First-principles data

low-density amorphous InGaZnO4 (5.24 g/cm³), O atom (bonded to 2 In and 1 Zn; 3.41 Å from the defect) at an O vacancy holding one H (charge -1; as H on metal; the missing O was bonded to 1 In, 1 Ga and 1 Zn; nearest metals In at 1.5 Å, Ga at 1.7 Å, Zn at 1.9 Å, Zn at 3.4 Å and Zn at 3.4 Å) by HSE06 on r2SCAN geometries (remark: such values missed their lab check; a learned potential made the glass; metals trap two of the electrons, and in HSE06 such forms are almost never as stable as charge +1) => C_Q (e²qQ/h) of ¹⁷O 5.08 MHz